DFT results

| Compound | Symmetry | Case | Theory | Remark | Result |
|---|---|---|---|---|---|
| Hf$_{2}$TaVC$_{4}$ | Cmmm, #65 | - | HSE06 | - | DOS near E$_{F}$ (about ±0.2 eV) 0.335 states/eV per atom |
| CaGaN | P4/nmm, #129 | - | r2SCAN+D3(BJ) | - | DOS near E$_{F}$ (about ±0.2 eV) 0.139 states/eV per atom |
| VWRhNi | Pmmm, #47 | - | LDA | - | DOS near E$_{F}$ (about ±0.2 eV) 0.652 states/eV per atom; average electron speed at the Fermi level 4.553 10⁵ m/s |
| Rh2CuAl4 | P4/mmm | - | MS2 | doubtful | DOS near E$_{F}$ (about ±0.2 eV) 0.390 states/eV per atom |
| BaPdIn2 | Cmcm | - | r2SCAN | - | DOS near E$_{F}$ (about ±0.2 eV) 0.664 states/eV per atom |
| MgGa$_{2}$ | R$\bar{3}$m, #166 | - | TM | - | DOS near E$_{F}$ (about ±0.2 eV) 0.465 states/eV per atom; average electron speed at the Fermi level 9.331 10⁵ m/s |
| Sc$_{2}$Ru$_{3}$Al | Cmmm, #65 | - | r2SCAN+SOC | - | DOS near E$_{F}$ (about ±0.2 eV) 0.831 states/eV per atom |
| Be$_{2}$SnGeBi$_{2}$As$_{2}$ | C2, #5 | - | PBEsol | - | DOS near E$_{F}$ (about ±0.2 eV) 0.060 states/eV per atom |
| In$_{2}$Ga$_{2}$N$_{3}$As | Pmm2, #25 | +3.6% equibiaxial strain in (010), other strain components zero | MS2 | - | DOS near E$_{F}$ (about ±0.2 eV) 0.113 states/eV per atom |
| MoIr$_{4}$Al$_{3}$ | P4/mmm, #123 | - | r2SCAN | - | DOS near E$_{F}$ (about ±0.2 eV) 0.665 states/eV per atom |
| Ag$_{3}$In | P$\bar{6}$m2, #187 | in the unit cell of Ag$_{3}$Al | N12-SX | - | DOS near E$_{F}$ (about ±0.2 eV) 0.154 states/eV per atom; average electron speed at the Fermi level 14.29 10⁵ m/s |
| La$_{2}$B$_{3}$C | Imm2, #44 | - | AM05 | - | DOS near E$_{F}$ (about ±0.2 eV) 0.376 states/eV per atom |
| Ta$_{2}$V$_{2}$WMo | P4mm, #99 | - | vdW-DF3-opt2 | - | DOS near E$_{F}$ (about ±0.2 eV) 1.060 states/eV per atom |
| Pt$_{2}$AuZn$_{3}$ | P4/mmm, #123 | - | WC | - | DOS near E$_{F}$ (about ±0.2 eV) 0.270 states/eV per atom |
| HfZn | P4/mmm, #123 | in the unit cell of TiZn | OFR2 | - | DOS near E$_{F}$ (about ±0.2 eV) 0.688 states/eV per atom; average electron speed at the Fermi level 5.155 10⁵ m/s |
| SrYGa$_{4}$ | I$\bar{4}$m2, #119 | - | OFR2 | - | DOS near E$_{F}$ (about ±0.2 eV) 0.553 states/eV per atom |
| LaPdZnGe2 | I-4m2 | +2% biaxial strain in the (110) plane | BEEF-vdW | - | DOS near E$_{F}$ (about ±0.2 eV) 0.282 states/eV per atom; E$_{strain}$ 6.727 meV atom⁻¹; half-trace of the in-plane stress tensor (compression negative) 2.649 GPa |
| CoNiSn4 | R-3m | - | HSE06 | - | DOS near E$_{F}$ (about ±0.2 eV) 0.256 states/eV per atom |
| Sc3Sb2 | R-3m | - | r2SCAN | - | DOS near E$_{F}$ (about ±0.2 eV) 0.935 states/eV per atom |
| 1T-tantalum diselenide | P$\bar{3}$m1, #164 | uniaxial strain ε = +1.6% along [11$\bar{2}$0] | rVV10 | - | DOS near E$_{F}$ (about ±0.2 eV) 0.581 states/eV per atom; average electron speed at the Fermi level 4.731 10⁵ m/s; E$_{strain}$ 2.153 meV atom⁻¹; uniaxial stress (tension positive) 1.764 GPa |
| VCu$_{2}$ | P6/mmm, #191 | - | HSE06 | - | DOS near E$_{F}$ (about ±0.2 eV) 0.213 states/eV per atom; average electron speed at the Fermi level 5.337 10⁵ m/s |
| Nb$_{4}$AsP$_{3}$ | C2, #5 | (001)-plane biaxial strain: -0.75% | HSE06 | - | DOS near E$_{F}$ (about ±0.2 eV) 0.078 states/eV per atom; E$_{strain}$ 2.617 meV atom⁻¹; half-trace of the in-plane stress tensor (compression negative) -3.584 GPa |
| TiVGe$_{2}$Si$_{2}$ | C2, #5 | - | PBEsol | - | DOS near E$_{F}$ (about ±0.2 eV) 0.364 states/eV per atom; free-carrier plasma energy averaged over all directions 3.699 eV; ρ$_{0λ}$ averaged over transport directions 19.69 10⁻¹⁶ Ω m² |
| CeFeGe$_{3}$ | I4mm, #107 | under 5 GPa | SCAN+rVV10 | doubtful: the average over energy may be far from the value at the Fermi level itself, and can even change the other way | DOS near E$_{F}$ (about ±0.2 eV) 0.682 states/eV per atom |